DFT results

TiMo2 (110) surface (I4/mmm), 6.6 Å thick film
functional: DFT (PBEsol)
γ_surf: 2.81 J m⁻²

Fe2B3 (P63/mmc)
functional: AM05
near-Fermi-level density of states (DOS, window half-width ≈ 0.4 eV): 0.380 states/eV per atom

Ca2HgSn (Fm-3m), Ag-for-Hg substitution (Ag_Hg), 1 in every 8 substituted
functional: DFT (r2SCAN)
lattice constant a: 7.617 angstrom
mean dopant–neighbour distance over the 8 closest atoms: 3.266 angstrom
per-atom volume change ΔV/V_0: -1.181 %

Sr2Ag5Al3 (C222), Cd-for-Ag substitution (Cd_Ag) (site 4 of 4), 1 in every 15 substituted
functional: hybrid DFT (HSE06)
energy of substitution: -0.05 eV

TaNb2Si2 (P4/mbm), (100) surface, 10.0 Å film
functional: DFT (r2SCAN)
γ_surf: 2.60 J m⁻²

ScHOSe (P2_1/m)
functional: DFT (r2SCAN)
average volume per atom: 14.4 Å³/atom

rocksalt NbC (Fm-3m), S-for-C substitution (S_C), 1 in every 27 substituted
functional: PET-OMAD-S (machine-learned potential)
energy of substitution: 0.11 eV

ZnC (P6_3/mmc), Ga-for-Zn substitution (Ga_Zn), doped with 25% gallium
functional: rev-vdW-DF2
near-Fermi-level density of states (DOS, window half-width ≈ 0.4 eV): 0.157 states/eV per atom